According to DFT-HSE06, CdHg2ZnS4 [P3m1] has a calculated maximum gap around the Fermi energy of 1.143 eV and a calculated energy of the lowest unoccupied state relative to the highest occupied state of 1.143 eV. According to DFT-HSE06, NbSc9Ge6 [P-31m] (two solute atoms far from each other) (remark: doubtful: it includes the strain energy of another functional's geometry) has an energy of the pair relative to the two isolated defects of -0.429 eV.